GGA-PBEsol run on Nb2Rh (space group I4/mcm, tetragonal) finished: computed electronic band gap = 0.0 eV